Calculated properties

DFT-PBEsol predicts that the (110) surface of NaPSe3 (space group C2/m) (12.0 Å film) has a theoretical minimum direct band gap of 1.349 eV.

DFT-PBEsol predicts that the (10-10) surface of Sc3MnAl3Si2 (space group P-62m) (5.7 Å film) (remark: not the ground state) has a theoretical E_gap of 0.0 eV.

revPBE0 predicts that P substituting for O in α-cristobalite GeO2 (space group P41212) (1 in 16) has a theoretical width of the largest electronic gap close to EF of 3.621 eV, a theoretical HOMO-LUMO gap of 3.621 eV, a net spin magnetization integrated over the cell of 1 μB and a largest local spin magnetic moment μ_spin of 0.492 μB. Experiment gives undoped GeO2 (amorphous) an optical gap of 5.6 eV (absorption edge, fused glass).

HSE12 predicts that Ru_Rh in tetragonal NiRh₂ScB (space group P4/mmm) (1 in every 12 substituted) has a DOS within ~0.4 eV of EF of 0.214 states/eV per atom.

DFT-PBEsol gives AlSnO3 (space group P-31m) an average electron effective mass of 0.31 m0.

DFT-PBEsol predicts that the (0001) rhombohedral Ni₂RhSc₄ surface (space group R3̄m) (7.2 Å thick layer) has a DOS within ~0.2 eV of EF of 0.685 states/eV per atom.

DFT-r2SCAN gives rhombohedral Mo₃Si₄C₇ (space group R3m) a heat of formation of 0.1 eV per atom.

optB86b-vdW gives the (112̄0) trigonal Rh₂Ru surface (space group P3̄m1) (5.3 Å thick layer) a theoretical E_gap of 0.0 eV.